| formula | case | method | remark | result |
|---|---|---|---|---|
| α-cristobalite SiO2(101) at a hydroxyl coverage of 4.9 nm⁻² (one OH per silanol Si) | reaction O-H* + Pd(acac)2 → O-Pd(acac)* + Hacac (first ligand exchange), slab area 1.63 nm² per cell | HSE06-D3(BJ)//r²SCAN+rVV10 with a ωB97M-V cluster correction | not checked against measurements | energy of adsorption of the unreacted species (exothermic taken as negative) -1.62 eV; reaction energy from separated reactants to separated products 0.96 eV; ΔE_rxn from separated reactants to products still adsorbed on the surface -0.90 eV; desorption energy of the gaseous byproduct 1.86 eV |
| (111) surface of germanium with every outermost atom terminated by a single hydrogen atom | etch step (*Ge)GeHF2 + HCl(g) → *GeH + GeHClF2(g) (HCl breaking the last Ge-Ge back bond), supercell cross-section 1.25 nm² | rev-vdW-DF2//r²SCAN+rVV10 | not checked against measurements | adsorption energy of the pre-reaction complex (negative if exothermic) -0.26 eV; reaction energy from separated reactants to separated products 0.07 eV; E(adsorbed products) − E(separated reactants) -0.12 eV; desorption energy E_des of the volatile product 0.18 eV |
| fluorinated ZnO(10-10) in the wurtzite structure, 11.9×10¹⁴ F/cm² | ligand transfer F* + B(NMe2)3 → NMe2* + BF(NMe2)2, which hands NMe2 to a top Zn atom (originally bonded to 4 F and 1 O), 1.34 nm^2 surface supercell | rev-vdW-DF2//r²SCAN+rVV10 | not checked against measurements; its electronic state is in doubt; the surface is metastable, as it has a lower form | adsorption energy of the unreacted molecule (negative = exothermic) -0.92 eV |
| amorphous Si3N4 with 4.3 NH2 and 4.3 NH per nm² | etch step (*N)3Si(NH2) + HCl(g) → (*N)2SiCl(NH2) + *NH (HCl breaking the Si-N back bond), at a site where one Si atom starts bonded to N at 1.73, N at 1.73, N at 1.79, N at 1.79 Å, 1.16 nm² cell | HSE06-D3(BJ)//r²SCAN+rVV10 | not checked against measurements; a proton is already shared or passed in the adsorbed state; one patch of a glass that a learned potential made; one site of one small amorphous model; the surface is metastable, as it has a lower form | adsorption energy of the unreacted molecule (negative = exothermic) -1.41 eV |
| clean Si(111)-(2×2) adatom reconstruction | reaction In(CH3)3(g) → In(CH3)2* + CH3* (dissociative adsorption; In(CH3)2 goes to the Si rest atom and CH3 to the Si adatom) at an adatom and the nearest rest atom (bare Si and bare Si), periodic surface cell, 1.54 nm² | rev-vdW-DF2//r²SCAN+rVV10 | not checked against measurements | precursor-state adsorption energy before reaction (negative = bound) -1.05 eV; reaction energy with the separated reactants as the zero of energy, to the product -2.58 eV |
| monoclinic HfO2(001) bearing 7.6 bridging OH per nm² (hydroxylated) | reaction O-H* + SiH2(NEt2)2 → O-SiH2(NEt2)* + HNEt2 (first ligand exchange), slab area 1.06 nm² per cell | HSE06-D3(BJ)//r²SCAN+rVV10 | not checked against measurements | energy of adsorption of the unreacted species (exothermic taken as negative) -1.76 eV; reaction energy from separated reactants to separated products -1.01 eV; net energy change from isolated reactants to isolated products at the most favorable site examined -1.35 eV; ΔE_rxn from separated reactants to products still adsorbed on the surface -1.70 eV; desorption energy of the gaseous byproduct 0.69 eV |